With HSE06, we obtain for gold at an interstitial site in BN (boron nitride) (F$\bar{4}$3m) (remark: a lower state may be missing; a further charge may be stable; the guest may have taken a host atom's site; this method missed its lab check) a max. stable charge state q of 2 e and a minimum stable charge state of -1 e.